Calculated properties

Within PET-OMat-S (machine-learned potential), hexagonal Hf₄TlGaN₂ (space group P6̄m2) is found to have a mean atomic volume of 16 Å3/atom. tetragonal Ag₂CoSiTe₄ (space group I4̄2m) was studied in GGA-PBEsol, where its mean atomic volume equals 27 Å3/atom.